Calculations on O interstitial at the asymmetric Σ27 (1 -4 1)/(-11 -4 5) grain boundary in bcc Mo (θ = 35.4°) (MLIP stability rank 74/87 (rank 1 most stable), solute coverage 0.79 atoms/nm²) with DFT-r2SCAN yield a shortest O–Mo interatomic distance of 1.97 Å, an O solute Bader net charge of -1.28 e and a volume of the Voronoi polyhedron around the O solute of 9.9 Å^3.

Calculations on the reaction TiCp2* → Ti(cyclo[CCHCHCHCH])(Cp)* + H* on Si-terminated C54-TiSi2(111) with rev-vdW-DF2 yield a stretched C-H bond length in the TS geometry (bond breaking) of 1.44 Å, a magnitude of the TS imaginary frequency with the slab atoms held fixed of 926 cm⁻¹, a Q_ads^TS (Bader, net) of -0.18 e and a zero-point vibrational energy correction to the forward reaction barrier of -0.17 eV.

Calculations on the vacancy–nitrogen complex (V_C–N_C) in 4H-silicon carbide (4H polytype, charge 0, spin 1/2, on the hexagonal site of C and the quasi-cubic site of C, about Cs symmetry, nucleus: C with 4 Si at 1.87 to 2.01 Å, 3.43 Å from the atom with the most spin, mean of 2 alike) with PBEsol on HSE06 geometries yield an A_iso(¹³C) of 31.8 MHz, an anisotropic ¹³C HFC A_aniso (A∥ = A_iso + 2A_aniso) of 4.38 MHz and a spin density integrated over the atom's Voronoi cell of 0.046 electrons.

With DFT (LDA), we obtain for wurtzite Al0.67Sc0.33N alloyed with Zn and Si at 8.33% and 8.33% of the cation sites, respectively (single-domain, fully relaxed Al24Sc16Si4Zn4N48 supercell, one special quasi-random structure) (remark: not checked against measurements) a piezoelectric tensor component e33 of 2.91 C/m², a piezoelectric tensor component e31 of -0.79 C/m², a piezoelectric tensor component e15 of -0.29 C/m² and a clamped-film piezoelectric coefficient e31,f of -2.98 C/m².

Calculations on a phosphorus-for-oxygen substitution (P_O) in B4 zinc oxide (charge state -1) with DFT-r2SCAN yield an on-site spring constant k_min of phosphorus in the most compliant direction of 16.2 eV/Å², an intermediate principal value of the onsite force-constant tensor Φ_ii of the phosphorus atom of 16.6 eV/Å² and an on-site IFC of P (stiffest axis) of 16.6 eV/Å².

With RPBE + Boltzmann transport, we obtain for φ-AgIn2 (I4/mcm, no. 140) (remark: the same calculation in r2SCAN missed its lab check) a phonon-limited electron mean free path at 295 K along the a axis, calculated as ρλ divided by the phonon-limited resistivity of 6.57 nm, a c-axis electron mean free path at 295 K, ρλ/ρ_ph of 6.14 nm, an electron mean free path along [100], weighted by contribution to the current, at 295 K of 7.15 nm and a current-weighted average electronic mean free path in the c direction at 295 K of 6.95 nm.

With rev-vdW-DF2//r²SCAN+rVV10, we obtain for the reaction Cu* + HCOOH(g) → Cu vacancy holding 1 H + Cu(HCOO)(g) at a top Cu atom (originally bonded to 1 O) on clean Cu2O(111) slab (1.24 nm^2 surface supercell) (remark: r2SCAN+rVV10 missed its lab check on which materials etch; its electronic state is in doubt) an overall ΔE per removed atom of 2.06 eV.

With HSE06 (partly with r²SCAN force constants) + T-matrix and Boltzmann transport, we obtain for an arsenic-for-gallium substitution (As_Ga) in beta-gallium oxide (C2/m, no. 12) (octahedral Ga site, neutral charge state, defect concentration 1 × 10²⁰ cm⁻³, lattice parameters b < c < a) (remark: the same calculation in r2SCAN missed its lab check) a lattice thermal conductivity κ_lat in the [100] direction at 300 K of 11.1 W/(m K), a lattice thermal conductivity along the b axis at 300 K of 17.5 W/(m K) and a lattice thermal conductivity perpendicular to the ab plane at 300 K of 14.9 W/(m K).

With r²SCAN+rVV10, we obtain for polar orthorhombic (Pca21) ZrO2 with Y on 12.5% of the cation sites and Mo on 6.25% of the cation sites (stress-free, one quasi-random Zr26Y4Mo2O64 cell, single domain, axis 1 the long one and 3 along the polarization as counted from fluorite) (remark: not checked against measurements; uncertain, as one strain is very soft) a 33 component of the piezoelectric strain tensor d of -3.5 pm/V, a 31 component of the piezoelectric strain tensor d of -5.0 pm/V, a 32 component of the piezoelectric strain tensor d of -3.2 pm/V, a 15 component of the piezoelectric strain tensor d of -4.3 pm/V and a 24 component of the piezoelectric strain tensor d of 9.2 pm/V.

Calculations on V_O in a-In-Ga-Zn-O (In:Ga:Zn = 3:1:1) (model 3 (168 atoms/cell)) with DFT-r2SCAN (remark: a learned potential made the glass; not checked against measurements) yield a long-range E_m from the lowest-energy site in the +2 charge state of 1.32 eV.

Calculations on the reactant complex for gas-phase abstraction from SnCl4 by SiH3 to give SnCl3 and SiH3Cl (doublet state) with ωB97M-V//ωB97X-D3(BJ) (remark: not checked against measurements) yield a relative enthalpy at 298 K (vs. separated reactants) of -7.8 kJ/mol.

Calculations on H_i in a-In-Ga-O (In:Ga = 1:5) (defect charge -1, hydroxyl bridging Ga and In via its O, with bonds of 1.86 and 2.32 Å respectively, H to next O 1.79 Å) with DFT-r2SCAN (remark: a learned potential made the glass; this method's wavenumbers just missed their lab check) yield an O-H stretching vibration wavenumber without anharmonic correction of 3245 cm⁻¹, an O–H bond length of 0.989 Å and a Bader net charge on hydrogen of 0.62 e.